First-principles data

- Sb2S3 (P21/c, No. 14), 2D sheet, 4-layer: optPBE-vdW electron affinity 4.06 eV
- AuCs5As2 (11-20) surface (R-3m, No. 166), film thickness 9.2 Å: PBEsol electron affinity 2.00 eV
- RhNiF6 (11-20) surface (P312, No. 149), film thickness 9.5 Å: HSE06 (remark: doubtful) electron affinity 8.48 eV
- InSbSe3, 2D sheet: HSE06 electron affinity 4.66 eV